First-principles data

diamond cubic Si (space group Fd-3m), C on Si's site next to N on Si's site, charge 0, spin 1/2, about C3v symmetry, nucleus: C with 3 Si at 1.90 Å, part of the defect and with the most spin by DD-PBE0 on HSE06 geometries (remark: sensitive to the k-mesh) -> spin-up minus spin-down electron count in the atom's Voronoi cell 0.405 electrons